{"compound": "ZrFe4B4", "space_group": "P42/nmc", "method": "DFT-r2SCAN", "450 nm reflectance [%]": 50, "550 nm reflectance [%]": 54, "633 nm reflectance [%]": 54, "650 nm reflectance [%]": 54}
{"compound": "Pt14CuIn", "space_group": "Amm2", "method": "DFT-r2SCAN", "Pt–Pt nearest-neighbor distance [Å]": 2.74, "Pt–Cu nearest-neighbor distance [Å]": 2.75, "Cu–In nearest-neighbor distance [Å]": 2.76}
{"compound": "Rh2IrTe6", "space_group": "C2/m", "method": "DFT-r2SCAN", "elastic stiffness constant C46 [GPa]": 3.6}
{"compound": "Li₂Tl₃NpF₉", "space_group": "P3̄m1", "method": "DFT-r2SCAN", "Li–F nearest-neighbor distance [Å]": 2.06, "Np–F nearest-neighbor distance [Å]": 2.18, "Tl–F nearest-neighbor distance [Å]": 2.58}